DFT results

* cubic krypton (Kr) (space group Pm-3n, No. 223): HSE06+D3 volume 58 Å^3/atom
* orthorhombic La2B3C (space group Imm2, No. 44): hybrid DFT (HSE06) E_f -0.2 eV atom⁻¹